Simulation summary

orthorhombic Ta3ZrSi2 in Fmm2 was studied in DFT-PBEsol, where its phonon-limited resistivity at 300 K equals 31.4 μΩ cm. Within DFT-PBEsol, MgAu2Al in Fm-3m is found to have a phonon-limited resistivity at 300 K of 9.8 μΩ cm.